First-principles data

Task: estimate the r2SCAN with HSE06 band edges result for Hf on Zn's site in wurtzite ZnO (P63mc) (remark: a further charge may be stable).
Answer: highest stable charge q 2 e and lower end of the stable charge-state range 0.00 e

Q: What does r2SCAN on HSE06 geometries give for H in an interstitial position (H_i) in zinc-blende Si0.5Ge0.5 (an ordered alloy, charge 0, spin 1/2, about C3v symmetry, nucleus: Ge with 4 Si at 2.40 to 2.42 Å, 4.0 Å from the atom with the most spin, mean of 3 alike) (remark: this charge is never the stable one; probably depends on the cell's size; sensitive to the k-mesh; the isotropic part lacks core polarization)?
A: The ⁷³Ge Fermi contact hyperfine interaction is -2.83 MHz and the ⁷³Ge axial hyperfine parameter b (defined by A∥ = a + 2b) is -1.46 MHz.

Q: What does a collision-limit estimate on PBE0-D3(BJ) give for the gas-phase reaction Cd(OiPr)2 → Cd(OiPr) + OiPr (remark: not checked against measurements)?
A: The upper bound on log10(k∞/s⁻¹) at 200 °C is -10.3, the upper bound on log10(k∞/s⁻¹) at 300 °C is -5.0 and the upper bound on log10(k∞/s⁻¹) at 400 °C is -1.3.

Q: What does PBE0-D3(BJ)//ωB97X-D3(BJ) give for the gas-phase reaction e + ClO3F → ClO2F + O⁺ + 2e (remark: not checked against measurements)?
A: The thermochemical onset at 0 K is 16.06 eV.

Task: estimate the HSE06 on r2SCAN geometries result for an O atom (bonded to 2 Ga and 1 Zn; 2.71 Å from the defect) at an O vacancy holding two H (charge +2; as one H on metal and a hydroxyl; the missing O was bonded to 2 Ga and 1 Zn; nearest metals Ga at 1.7 Å, Zn at 1.9 Å, Ga at 2.5 Å, Ga at 3.1 Å and In at 3.5 Å) in amorphous In-Ga-Zn-O (In:Ga:Zn = 1:3:2) (remark: such values missed their lab check; a learned potential made the glass).
Answer: ¹⁷O quadrupole coupling constant (C_Q) 5.01 MHz

Q: What does r2SCAN with a full core hole give for an O atom (neighbours Ga at 1.98 Å (which has 5 O), In at 2.08 Å (4 O), In at 2.16 Å (6 O), In at 2.32 Å (7 O); 4.0 Å from the defect) at an O vacancy (charge +2; the missing O was bonded to 1 In, 2 Ga and 1 Zn; nearest metals Ga at 2.2 Å, Ga at 2.2 Å, In at 2.3 Å, Zn at 2.7 Å and In at 3.3 Å) in amorphous InGaZnO4 (remark: such values missed their lab check; a learned potential made the glass)?
A: The O K-edge NEXAFS onset shift referenced to the same atom without the defect is 0.14 eV and the O K-edge XAS spectral centroid relative to that of the same atom in the absence of the defect is 0.10 eV.

Task: estimate the DFT (r2SCAN) result for N-site Ge at an IDB* on the (10-10) plane in InN (#186) (net charge -1 e) (remark: not checked against measurements).
Answer: segregation energy at the site closest to the fault plane (negative = bound) 0.139 eV and segregation energy at the lowest-energy site near the fault (negative = bound) -0.006 eV

Q: What does DFT-PBEsol give for P-for-Si substitution at the (011) twin interface in MnP-type NiSi (0.66 nm² per solute atom) (remark: not checked against measurements)?
A: The Rice-Wang change in work of separation per solute atom, solute at its most stable site on either fracture surface (negative if embrittling) is -0.65 eV.

Q: What does DFT-PBEsol give for Mg-doped polar orthorhombic HfO2 (Pca2₁) with Mg on 3.12% of cation sites and charge-compensating vacancies on 1.56% of O sites (biaxially strained (0%) (111) film, one Hf31MgO63 special quasi-random supercell, monodomain state, direction 1 the long axis and direction 3 the polar axis, with P measured from fluorite) (remark: not checked against measurements)?
A: The d33,eff of a clamped film along the film normal is -1.55 pm/V.

Q: What does harmonic transition-state theory on r2SCAN+rVV10//rev-vdW-DF2 give for the reaction H2* → 2 H* on Si-terminated C49-TiSi2(021) (axes a < c < b) (remark: the same calculation in rev-vdW-DF2 missed its lab check on barriers; DFT didn't follow the whole path)?
A: The log10 k_f(200 °C) in s⁻¹ is 8.4, the log10 k_f(300 °C) in s⁻¹ is 8.7, the log10 k_f(400 °C) in s⁻¹ is 8.9, the log10 of the reverse rate coefficient in s⁻¹ per surface site at 300 °C, for unit coverages of the reacting species is 3.7 and the log10 of the fraction of gas-phase collisions with the surface that lead to reaction at 300 °C is -2.5.

Q: What does ωB97M-V//ωB97X-D3(BJ) give for the gas-phase dissociation B(CH2SiMe3)Cl2⁻ → B(CH2SiMe3)Cl⁻ + Cl (remark: not checked against measurements; the ion is at best metastable)?
A: The dissociation energy D_0 is 4.49 eV.

Task: estimate the B2GP-PLYP-D3(BJ)//ωB97X-D3(BJ) result for the gas-phase dissociation ZrOF → ZrF + O (remark: not checked against measurements; a ground state's spin is unsure; spin-contaminated).
Answer: bond dissociation energy (BDE) at 0 K 7.84 eV

Task: estimate the DFT (r2SCAN) result for an In atom (neighbours O at 2.11, 2.14, 2.15, 2.22, 2.31 and 2.44 Å; nearest metal Ga at 3.03 Å; 2.78 Å from the defect) at interstitial H (charge +1; as a hydroxyl; nearest metals In at 2.6 Å, In at 2.7 Å, In at 2.8 Å, Ga at 2.8 Å and In at 2.9 Å) in amorphous In-Ga-Zn-O (In:Ga:Zn = 3:1:2) (remark: not checked against measurements; a learned potential made the glass; without the cell's charged background, about 0.2 eV higher per unit of positive charge; with the core hole its sign may differ).
Answer: ΔE_B(In 1s, initial state) with respect to the pristine-film In average 0.32 eV and In 1s binding energy shift without final-state effects, relative to the same atom in the absence of the defect 0.40 eV

Task: estimate the B2GP-PLYP-D3(BJ)//ωB97X-D3(BJ) result for dissociative electron attachment to gas-phase GaF(OH) yielding F⁻ and Ga(OH) (remark: not checked against measurements).
Answer: thermochemical onset at 0 K -0.15 eV

Task: estimate the r2SCAN-D4/SMD//B3LYP-D4 with no outer waters result for the aqueous half-reaction [Sn(C2O4)(OH)4]²⁻ + 2 H⁺ + 2 e⁻ ⇌ [Sn(C2O4)(OH)2]²⁻ + 2 H2O (ligand, in any protonation state: oxalate) (remark: the same calculation in ωB97M-V/SMD missed its lab check; the method's mean absolute error on like measurements is 0.26 V).
Answer: standard reduction potential vs. SHE -0.05 V

Q: What does LDA on r2SCAN geometries give for the coherent twin boundary on (111) in InP (F-43m) (a rotation twin, under 2% compressive biaxial strain in the plane) (remark: not checked against measurements)?
A: The fault energy per unit area is 5.8 mJ/m².

Q: What does transition-state theory on r2SCAN+rVV10 give for the reaction C2H2N3* + H* → triazole at a full inhibitor layer of 1,2,4-triazole (bound by triazole + OH* → C2H2N3* + H2O; 2.7 per nm²) on amorphous Al2O3 surface with an OH density of 7.2 nm⁻² (1.11 nm² periodic slab model) (remark: this method missed its lab check on layers' densities and losses; one patch of a glass that a learned potential made; the slab has a lower form; with estimated vibrations)?
A: The log10 A_fwd (pre-exponential in s⁻¹, T = 250 °C) is 13.7 and the log10 of the forward rate constant in s⁻¹ at 250 °C is -8.8.

Q: What does DFT (r2SCAN) give for Cu (#225) (tensile axis [111], superimposed isotropic tension held at 2 GPa, remaining stresses relaxed, with the hydrostatically expanded crystal as the stress and strain reference) (remark: not checked against measurements; approximate; only a few wavevectors were tested)?
A: The ideal strength (true stress, limited by elastic instability) is 18.0 GPa and the nominal tensile strain at the onset of instability is 11.7 %.

Q: What does DFT (r2SCAN) give for Al–vacancy pair on the Cu sublattice in CuAl (#12) (lattice parameter β = 125 deg) (remark: not checked against measurements; a lower path may exist)?
A: The migration volume along b is 1.8 Å³, the effective attempt frequency ν* from the Vineyard formula, b direction is 41 THz and the modulus of the imaginary phonon frequency at the saddle-point configuration, jump along [010] is 3.3 THz.

Task: estimate the scalar-relativistic r2SCAN result for the isolated neutral Pd–Ag diatomic system (spin-polarized (unrestricted), lowest state found).
Answer: ⟨S²⟩(R = 0.35 Å) 3.80, ⟨S²⟩(R = 0.4 Å) 8.78, ⟨S²⟩(R = 0.45 Å) 8.85, ⟨S²⟩(R = 0.5 Å) 8.77, ⟨S²⟩(R = 0.6 Å) 0.76 and ⟨S²⟩(R = 0.7 Å) 0.76

Task: estimate the PBE0-D3(BJ)//ωB97X-D3(BJ) result for the gas-phase ion-pair formation e⁻ + ZnH(SiMe3) → Zn(SiMe3)⁺ + H⁻ + e⁻ (remark: not checked against measurements).
Answer: thermochemical onset at 0 K 8.38 eV

Q: What does unimolecular rate theory on ωB97M(2)//PBE0-D3(BJ) give for gaseous SiCl2 (10 Pa in 100 Pa of N2) (remark: the same calculation in ωB97M-V missed its lab check on main-group rates)?
A: The log10 of the upper limit to the total single-step unimolecular decomposition rate in s⁻¹ at 100 °C is -50.5, the log10 of the upper limit to the total single-step unimolecular decomposition rate in s⁻¹ at 200 °C is -37.8, the log10 of the upper limit to the total single-step unimolecular decomposition rate in s⁻¹ at 300 °C is -29.5 and the log10 of the upper limit to the total single-step unimolecular decomposition rate in s⁻¹ at 400 °C is -23.8.

Task: estimate the ωB97X-D3(BJ) result for gaseous Ge(SiH3)3⁻ (singlet, anion of: tris(silyl)germanium).
Answer: Ge(center)–Si(ligand) distance 2.383 Å and angle subtended at Ge by two Si atoms 89 degrees

Q: What does optB88-vdW//r2SCAN+rVV10 give for HfI4 adsorbed on a full inhibitor layer of aniline (bound by aniline + OH* → C6H6N* + H2O; 4.2 per nm²) on amorphous HfO2 surface with an OH density of 6.7 nm⁻² (1.19 nm² periodic slab model) (remark: not checked against measurements; one patch of a glass that a learned potential made)?
A: The molecular adsorption energy, E(surface + molecule) − E(surface) − E(molecule) is -0.73 eV.

Task: estimate the DFT (r2SCAN) result for a Ga-on-C substitution (Ga_C) in 4H-SiC (hexagonal C position in the 4H lattice, charge q = +2, 3 unpaired e⁻).
Answer: d(Ga–Si) for the 3 closest Si atoms 2.24 Å, Ga–Si bond-stretching force constant (3 nearest Si neighbours) 11.2 eV/Å², Ga–Si distance (4th nearest Si atom) 2.25 Å and Ga–Si stretching force constant for the 4th nearest Si atom 10.4 eV/Å²

Q: What does optB88-vdW//rev-vdW-DF2 give for the reaction CH3I* → CH3* + I* on Si-terminated Mo3Si(110) (remark: the same calculation in rev-vdW-DF2 missed its lab check)?
A: The E_TS − E_IS, with the adsorbed reactant as initial state is 0.71 eV and the transition-state energy referenced to the vapour-phase reactant is -0.07 eV.

Q: What does LC-ωPBE-D3(BJ)/SMD//B3LYP-D4 give for H3PO4-mediated Ga–O bond scission in the Ga2O3 model cluster Ga(OH)2(H2O)-OGa(OH)2(H2O) in water (3 additional explicit waters, etchant concentration 1 mol L⁻¹, via initial coordination of the entering ligand to the metal, not the lowest route located) (remark: this method missed its lab check; the metal has fewer neighbors than in many solids, so may react far more easily than its film; the metal may hold too few waters; ωB97M-V's barriers on metals are below measured ones; forms with a further bridge, which can be much lower, were left out)?
A: The Gibbs free energy barrier at 25 °C (largest rise from the reactants or any preceding minimum) is 30.1 kJ mol⁻¹.

Q: What does HISS give for an O vacancy with added F near the interface of HfO2/SiO2 on Si0.75Ge0.25(001) strained to Si (at a depth of 0.1 Å in a-SiO2 from interface 1, its boundary with the upper Si0.75Ge0.25(001) surface) (remark: one site in one model; shallow levels aren't counted)?
A: The stable charge state at the VBM of Si0.75Ge0.25 is 1 e and the thermodynamically stable charge state at E_F = E_CBM in Si0.75Ge0.25 is -1 e.

Q: What does HISS give for H interstitial near the Si(001) interface with Si3N4 (1.3 Å inside a-Si3N4 from interface 2, coordinated by 1 N (q = +1) or 1 Si (q = -1)) (remark: one site in one model; one charge is only metastable; a lower state of another sort isn't counted; the defect moves or rebonds away from this site; the same calculation in HSE06 missed its lab check)?
A: The +1/0 trap level above the silicon valence band edge is 3.02 eV.

Task: estimate the ωB97M-V//r2SCAN+rVV10 with a CCSD(T) cluster correction result for the reaction Cl* + SiHCl3 → H* + SiCl4 on Si(100)-(2×1):Cl with one Cl per dimer atom (1.18 nm² periodic slab model) (remark: r2SCAN+rVV10 missed its lab check on barriers).
Answer: TS energy relative to separated reactants 1.83 eV

Task: estimate the transition-state theory on CCSD(T)//ωB97M-V with Lindemann falloff result for the gas-phase reaction cyclo[C(CH3)(SiH3)CHCHCHCH] → cyclo[CH(CH3)CHCHCHCH] + SiH2 (remark: the same calculation in ωB97M-V missed its lab check on main-group rates).
Answer: log10 of the pressure-dependent rate constant in s⁻¹ at 300 °C and 100 Pa of N2 -11.5

Q: What does transition-state theory on rev-vdW-DF2//r2SCAN+rVV10 give for the reaction Ru(tmm)(CO)3 → Ru(tmm)(CO)2* + CO* (Ru(tmm)(CO)3 = tricarbonyl(trimethylenemethane)ruthenium) at a full inhibitor layer of 3-hexyne (bound by hexyne → C6H9* + ½ H2; 2.8 per nm²) on clean TiN (100) facet (1.78 nm² supercell, gas pressure 10 Pa) (remark: not checked against measurements; from a constrained structure, not a true saddle; its electronic state is in doubt; the product can fall back, so it assumes a further step that takes 1 s; with estimated vibrations)?
A: The log10(r_net / s⁻¹) per site at 150 °C, competing reactions neglected is -21.8, the log10(r_net / s⁻¹) per site at 250 °C, competing reactions neglected is -20.2 and the log10(r_net / s⁻¹) per site at 350 °C, competing reactions neglected is -19.1.